Simulation summary

amorphous SiO$_{2}$ with a free OH density of 1.4 nm⁻², etch step (*O)3SiF + H2O(g) → (*O)2SiF(OH) + *OH (H2O breaking the Si-O back bond), central Si with r(Si–F) = 1.58 Å and r(Si–O) = 1.62, 1.64, 1.66 Å before reaction, scissile bond 1.66 Å, A$_{cell}$ = 1.45 nm² by r2SCAN+rVV10 (remark: this method missed its lab check on barriers; a higher saddle may lie on the way; one patch of a glass that a learned potential made; one site of one small amorphous model; the surface is metastable, as it has a lower form) => activation energy from the adsorbed state 0.69 eV, energy of the transition state with respect to the infinitely separated reactants -0.07 eV, reverse activation barrier 1.68 eV
β-Si$_{3}$N$_{4}$(0001) with 6.0 OH/nm² and 6.0 NH/nm², reaction O-H* + Hf(MeCp)2Me(OMe) → O-Hf(MeCp)2(OMe)* + CH4 (Hf(MeCp)2Me(OMe) = methoxo(methyl)bis(methylcyclopentadienyl)hafnium), 1.50 nm² of surface per supercell by HSE06-D3(BJ)//r2SCAN+rVV10 (remark: r2SCAN+rVV10 missed its lab check on barriers; a lower path may exist; the slab has a lower form) => activation barrier from the adsorbed state 0.92 eV, energy of the transition state with respect to the separated reactants -0.26 eV
amorphous HfO$_{2}$ network, reaction Hf-O + H2O → Hf-OH + H-O of one molecule with one Hf-O bond, one typical reaction site, bond length 2.2 Å, first shell of the attacked Hf: 6 O, of the leaving O: 4 Hf at 99°, 102° and 105° to the bond by PBE0-D3(BJ) on r2SCAN+rVV10 geometries (remark: barely checked against measurements; a learned potential made the glass; other bonds change too; probably about 0.2 eV too low, to judge by coupled cluster on molecules; the search is unsure in glasses with a metal; includes the molecule's move from another atom, where it may react more easily; the attacked bond doesn't fully break; a higher saddle may lie on the way) => reaction barrier measured from the molecule's most stable state beside the bond 3.12 eV
2×1-reconstructed clean Si(001) surface at +1.5% biaxial in-plane strain, reaction SiH3CH3(g) → SiH2CH3* + H* (dissociative adsorption) at the two atoms of one dimer (bare Si and bare Si), slab model with a 2.44 nm² lateral cell by HSE06-D3(BJ)//r2SCAN+rVV10 (remark: r2SCAN+rVV10 missed its lab check on barriers) => activation energy from the adsorbed state 0.24 eV, E$_{TS}$ − E(separated reactants) -0.43 eV, barrier for the reverse reaction 2.01 eV
otherwise H-terminated Si(001)-(2×1) with a top layer of Ge, reaction PHC(CH3)3* → PH2* + CH2C(CH3)2(g) (β-hydride elimination; the group's β H atom goes to the P atom that bore the alkyl) at the two atoms of one dimer (Ge-PHC(CH3)3 and Ge-H), slab model with a 2.36 nm² lateral cell by HSE06-D3(BJ)//r2SCAN+rVV10 (remark: not checked against measurements; a lower path may exist) => ΔE‡ 2.80 eV, activation energy of the reverse reaction starting from the adsorbed products 1.81 eV
hydroxylated alpha-Al$_{2}$O$_{3}$ (0001) surface with 15.3 bridging OH groups per square nanometre, reaction O-H* + B2H6 → O-B2H5* + H2 (first ligand exchange), slab model with a 1.37 nm² lateral cell by HSE06-D3(BJ)//r2SCAN+rVV10 (remark: r2SCAN+rVV10 missed its lab check on barriers; a lower path may exist; other bonds change too) => forward barrier from an intermediate state 2.20 eV, E$_{TS}$ − E(separated reactants) 1.45 eV, activation energy of the reverse reaction starting from the adsorbed products 0.53 eV, maximum uphill energy along the full pathway through desorption, from any state to any later one 2.20 eV
amorphous Nb2O5, reaction Nb-O + H2O → Nb-OH + H-O of one molecule with one Nb-O bond, at one 1.86 Å bond picked for a low transition state and for a low product, with the attacked Nb bonded to 5 O, and the leaving O to 2 Nb at an angle of 110° to the bond by PBE0-D3(BJ) on r2SCAN+rVV10 geometries (remark: barely checked against measurements; a learned potential made the glass; other bonds change too; probably about 0.2 eV too low, to judge by coupled cluster on molecules; the search is unsure in glasses with a metal; the attacked bond doesn't fully break) => reaction barrier measured from the molecule's most stable state beside the bond 0.76 eV